Simulation summary

1. B3 AlP, vacancy on P's site, q = +3: r2SCAN + T-matrix (remark: not checked against measurements; the defect's scattering is probably a little low; a charged defect's resonance can depend on the cell's size; a lower structure may have been missed; this charge state may not be the stable one) lowest resonant phonon-scattering frequency (sharp or broad, from the scattering phase shifts) 4.3 THz
2. baddeleyite (ZrO₂), Cr_Zr center, charge 0, spin 1, about C1 symmetry, nucleus: Zr with 7 O at 2.06 to 2.28 Å, 3.27 Å from the atom with the most spin: DD-PBE0 on HSE06 geometries (remark: hardly checked against measurements for such a metal; the isotropic part lacks core polarization) axial ⁹¹Zr hyperfine coupling b (A∥ = a + 2b) -0.56 MHz
3. amorphous Ga-Zn oxide (Ga:Zn = 1:1), O atom (bonded to 2 Ga and 1 Zn; 2.90 Å from the defect) at an O vacancy (charge +2; the missing O was bonded to 2 Ga and 1 Zn; nearest metals Zn at 2.5 Å, Ga at 2.9 Å, Ga at 2.9 Å, Zn at 2.9 Å and Ga at 3.1 Å): LAK on r2SCAN geometries (remark: such values missed their lab check; a learned potential made the glass; includes a lasting rearrangement of the glass) quadrupole coupling C_Q of ¹⁷O 4.32 MHz
4. freestanding Hf₀.₅Zr₀.₅O₂ membrane with (101) faces and 6 cation layers, derived from the tetragonal P42/nmc polymorph, indexed on a 3.6 × 3.6 × 5.2 Å cell, Hf and Zr in alternate planes, with 2 H2O taken up on each face, doped with 1 Ti for Hf per 45 Å² cell, dopants in the outermost cation layer at the face with the higher vacuum level before doping: one-shot HSE06 on r2SCAN+rVV10 orbitals and geometries (remark: the same calculation in r2SCAN+rVV10 missed its lab check; the doped film is only metastable with the dopants in the middle) segregation energy from the film's middle (negative if favorable) -0.254 eV per Ti
5. GaN, (Be_Ga + Zn_Ga) complex, most favourable atomic arrangement for each defect charge: HSE (remark: not checked against measurements) change in formation energy at a hydrostatic volume change of -1.5% (charge -1, Fermi level at the valence band top) -85 meV, change in formation energy at a hydrostatic volume change of +1.5% (charge -1, Fermi level at the valence band top) 72 meV, change in formation energy at -2% biaxial strain in the (001) plane (charge -1, Fermi level at the valence band top) -309 meV, change in formation energy at +2% biaxial strain in the (001) plane (charge -1, Fermi level at the valence band top) 48 meV, change in formation energy at -1% strain under uniaxial stress along [100] in the most favourable orientation (charge -1, Fermi level at the valence band top) -96 meV, change in formation energy at +1% strain under uniaxial stress along [100] in the most favourable orientation (charge -1, Fermi level at the valence band top) -15 meV
6. gas-phase protolysis Rh(C2H4)2(acac) + N2H4 → Rh(NH2NH)(C2H4)2 + Hacac, Hacac: acetylacetone (enol), acac: acetylacetonate: PBE0-D3(BJ)//ωB97X-D3(BJ) (remark: the same calculation in ωB97M-V missed its lab check on transition metals' reaction enthalpies) reaction enthalpy at 298 K 81.1 kJ/mol
7. pristine α-quartz SiO₂(0001) reconstructed to close the surface with siloxane bridges, reaction ZrCl4 → ZrCl3* + Cl* (dissociative adsorption), slab area 1.44 nm² per cell: HSE06-D3(BJ)//r2SCAN+rVV10 with a ωB97M-V cluster correction (remark: r2SCAN+rVV10 missed its lab check on barriers; may be largely strain) activation barrier (from the adsorbed state) 3.76 eV, transition-state energy (relative to the separated reactants) 3.24 eV, overall barrier (largest rise from any state to a later one) 3.76 eV
8. W(CH₃)₆ + (CH₃)₃CNH₂ reaction W(CH₃)₆(g) + 3/4 (CH₃)₃CNH₂(g) → W(s) + 3 CH₃CH₂CH₃(g) + 3/4 NH₃(g): RPBE//rev-vdW-DF2 (remark: this method missed its lab check, putting depositions too far uphill) electronic reaction energy -5.50 eV, reaction free energy with each gas at 1 bar (200 °C) -6.61 eV, reaction free energy with each gas at 1 bar (300 °C) -6.87 eV, reaction free energy with each gas at 1 bar (400 °C) -7.12 eV
9. AlN (F-43m), cleavage on the (100) plane, cut between atomic planes 1.09 Å apart, with N outermost on one side and Al on the other: r²SCAN (remark: not checked against measurements; may depend on the slab's thickness) relaxed work of separation (both faces together, in the 1×1 cell) 11.37 J/m², rigid work of separation (both faces together, unrelaxed) 11.72 J/m², rigid work of separation per broken bond 3.49 eV
10. 2H-WS₂ (P63/mmc) with a substitutional Zr_W density of 7.7×10²⁰ cm⁻³ (4.17% of the W sublattice), bulk layered host at its undoped r2SCAN+rVV10 lattice constants, regularly spaced neutral dopants, without spin-orbit effects: TASK on r2SCAN+rVV10 geometries (remark: not checked against measurements; its carriers just fill a band of the ordered array, and might be free in a random alloy) shift on doping of the lowest level into which the conduction band edge splits -0.041 eV, spectral weight of the lowest level into which the conduction band edge splits 19 %, shift on doping of the second-lowest level into which the conduction band edge splits 0.028 eV, spectral weight of the second-lowest level into which the conduction band edge splits 35 %, shift on doping of the third-lowest level into which the conduction band edge splits 0.086 eV, spectral weight of the third-lowest level into which the conduction band edge splits 39 %
11. a-In–Ga–Zn–O with cation ratio In:Ga:Zn = 5:1:6, O atom (neighbours Ga at 1.82 Å (which has 5 O), Zn at 1.94 Å (4 O), In at 2.10 Å (6 O)), quenched structure 6, no defects, broadening of 1 eV, energy axis shifted so the ZnO peak matches experiment: r2SCAN with a full core hole (remark: such values missed their lab check; a learned potential made the glass) onset of the O K-edge absorption (where the cross-section reaches 0.25 Mb) 532.22 eV, centroid of the O K-edge absorption (over 528 to 548 eV) 538.49 eV, peak energy of the O K-edge absorption (1st of 2 peaks) 534.2 eV, peak energy of the O K-edge absorption (2nd of 2 peaks) 539.1 eV
12. a-In–Ga–Zn–O with cation ratio In:Ga:Zn = 4:1:1, O atom (neighbours Zn at 2.02 Å (which has 4 O), In at 2.16 Å (5 O), In at 2.16 Å (6 O), In at 2.39 Å (7 O)), quenched structure 6, no defects, broadening of 1 eV, energy axis shifted so the ZnO peak matches experiment: r2SCAN with half a core hole (remark: not checked against measurements; a learned potential made the glass) peak cross-section of the O K-edge absorption (1st of 2 peaks) 0.99 Mb, peak cross-section of the O K-edge absorption (2nd of 2 peaks) 1.15 Mb
13. 4H-SiC (P6₃mc, hexagonal), Cl on the C site adjacent to vanadium on the Si site, most favourable atomic arrangement for each defect charge: DD-r2SCAN (remark: not checked against measurements) relaxation volume (charge +3, Fermi level at the valence band top) 12.5 Å³, relaxation volume (charge +3, Fermi level at the conduction band bottom) 13.9 Å³, slope of the formation energy with tensile biaxial strain in the (001) plane (charge +3, Fermi level at the valence band top) -554 meV/%, slope of the formation energy with tensile strain under uniaxial stress along [100] (charge +3, Fermi level at the valence band top, minimum over orientations) -223 meV/%, slope of the formation energy with tensile strain under uniaxial stress along [100] (charge +3, Fermi level at the valence band top, maximum over orientations) -217 meV/%
14. reaction Ir(hfac)(CO)2* → Ir(hfac)(CO)* + CO* on Ir(111) precovered with 5.6 NH per nm², 1.61 nm² cell, hfac: hexafluoroacetylacetonate: harmonic transition-state theory on rev-vdW-DF2 (remark: this method missed its lab check on clean surfaces' barriers; the layer has a lower arrangement that the search missed; the barrier may be too high, as the path starts above the reactants' lowest state; counts from the reactant's rearranged layer; the top may be too high, as its layer is in a higher form than the reactant's; the search may have missed a lower arrangement of the layer; may be too fast, as any rise to the separated fragments isn't counted) log10 of the reaction probability per collision from the gas (300 °C, if the layer doesn't block it) 0.0
15. Cu (Fm3̄m, cubic), Mn-O pair (Mn on Cu's site and interstitial O), 108-atom host supercell: RPBE on rescaled r2SCAN geometries (remark: not checked against measurements; only an order of magnitude, with no vibrational entropy) log10 of the equilibrium pairing constant (the pairs' concentration over the product of the lone atoms', all per host atom, in dilute solution at 100 °C) 7.3, log10 of the equilibrium pairing constant (the pairs' concentration over the product of the lone atoms', all per host atom, in dilute solution at 400 °C) 4.4
16. (110)-oriented germanium in which every top surface atom carries one H atom, etch step (*Ge)(*GeH)2Ge• + CH3F(g) → (*Ge)(*GeH)2GeF + CH3(g) (the dangling bond taking F from CH3F), supercell cross-section 1.36 nm²: r2SCAN+rVV10 (remark: its k-points omit Γ, so the gap may be too wide) lowest unoccupied level of the slab (after the step, with any gaseous product gone, relative to vacuum) -3.05 eV
17. PtF₅I + HI → PtF₄I₂ + HF (gas-phase protonolysis): transition-state theory with Eckart tunneling on PW6B95-D3(BJ)//ωB97X-D3(BJ) (remark: the same calculation in ωB97M-V missed its lab check on rates; in ωB97M-V at 300 °C it's limited by collisions, so only an upper bound; a lower saddle may exist; one step's saddle wasn't found in DFT; overstated, as the saddle lies below the reactants; strong spin-orbit coupling is left out) log10 of the rate constant in cm³ molecule⁻¹ s⁻¹ (100 °C, high-pressure limit) -9.7, log10 of the rate constant in cm³ molecule⁻¹ s⁻¹ (200 °C, high-pressure limit) -9.6, log10 of the rate constant in cm³ molecule⁻¹ s⁻¹ (300 °C, high-pressure limit) -9.6, log10 of the rate constant in cm³ molecule⁻¹ s⁻¹ (400 °C, high-pressure limit) -9.5
18. TaB2 (P6/mmm), Au on Ta's site: r²SCAN Bader charge of Au -0.17 e, magnetic moment of Au 0 μB, relaxation volume 6.0 Å³, shortest Au-B distance 2.23 Å, shortest Au-Ta distance 2.67 Å
19. Sc(CH₃O)₂Br + CH₃OH → Sc(CH₃O)₃ + HBr (gas-phase protonolysis): collision-limit rate theory on ωB97M-V//ωB97X-D3(BJ) (remark: this method missed its lab check on rates; no saddle was found, and the real rate may be far lower) log10 of an upper bound on the rate constant in cm³ molecule⁻¹ s⁻¹ (100 °C, high-pressure limit) -16.6, log10 of an upper bound on the rate constant in cm³ molecule⁻¹ s⁻¹ (200 °C, high-pressure limit) -15.2, log10 of an upper bound on the rate constant in cm³ molecule⁻¹ s⁻¹ (300 °C, high-pressure limit) -14.3, log10 of an upper bound on the rate constant in cm³ molecule⁻¹ s⁻¹ (400 °C, high-pressure limit) -13.6
20. Si, (Pt_Si + Sn_Si) complex, most favourable atomic arrangement for each defect charge: DD-r2SCAN lowest principal value of the elastic dipole (positive if it expands the crystal) (charge +1, Fermi level at the valence band top) 2.8 eV, middle principal value of the elastic dipole (positive if it expands the crystal) (charge +1, Fermi level at the valence band top) 4.1 eV, highest principal value of the elastic dipole (positive if it expands the crystal) (charge +1, Fermi level at the valence band top) 12.3 eV
21. a-Ga-Zn-O (cation ratio Ga:Zn = 1:5), O atom (bonded to 1 Ga and 2 Zn; 2.82 Å from the defect) at an O vacancy with one H 2.3 Å away (charge -1; as H on metal; the missing O was bonded to 2 Ga and 1 Zn; the metals nearest to the vacant site are Ga at 1.6 Å, Ga at 1.8 Å, Zn at 2.5 Å, Zn at 2.9 Å and Zn at 3.3 Å): r²SCAN (remark: such values missed their lab check; a learned potential made the glass; metals trap two of the electrons, and in HSE06 such forms are almost never as stable as charge +1) quadrupole coupling C_Q of ¹⁷O 4.77 MHz, field-gradient asymmetry η 0.66
22. O_i near the a-HfO₂/a-InGaZnO₄ interface, 3.2 Å into the amorphous HfO2 from interface 2, bonded to 1 Hf + 1 O at charge +2, bonded to 1 Ga + 2 In + 1 Zn at charge -2: HSE (remark: one site in one model; the defect moves or rebonds away from this site) net spin moment (charge state 0) 0.00 μB, length of the O atom's shortest bond, to Hf (charge state 0) 2.008 Å, intrinsic atomic orbital (IAO) charge of the O atom (charge state 0) -0.85 e
23. Al(C₂H₅)₂F + HF → Al(C₂H₅)F₂ + C₂H₆ (gas-phase protonolysis): transition-state theory with Eckart tunneling on PW6B95-D3(BJ)//ωB97X-D3(BJ) (remark: the same calculation in ωB97M-V missed its lab check on rates; overstated, as the saddle lies below the reactants) log10 of the rate constant in cm³ molecule⁻¹ s⁻¹ (100 °C, high-pressure limit) -10.7, log10 of the rate constant in cm³ molecule⁻¹ s⁻¹ (200 °C, high-pressure limit) -11.2, log10 of the rate constant in cm³ molecule⁻¹ s⁻¹ (300 °C, high-pressure limit) -11.6, log10 of the rate constant in cm³ molecule⁻¹ s⁻¹ (400 °C, high-pressure limit) -11.8
24. hydroxylated (0001) surface of hexagonal La₂O₃ with 10.0 OH groups per nm², C atom (in C12H29N3Ta; bonded to 2 H, N and C; 4.0 Å above the adsorbate-free surface's top heavy atom) of the adsorbed product of the step O-H* + Ta(NtBu)(NEt2)3 → O-Ta(NtBu)(NEt2)2* + HNEt2, surface coverage 0.83 nm⁻²: HSE06 ΔSCF on r2SCAN+rVV10 geometries (remark: not checked against measurements; one of several forms of this termination; the surface is metastable, as it has a lower form; the product may have lower forms; a little less sure, as it converged slowly) core-level C 1s binding-energy shift (relative to C bonded to 2 H, N and C in gaseous Ta(NtBu)(NEt2)3, a mean over 6 such atoms) -1.72 eV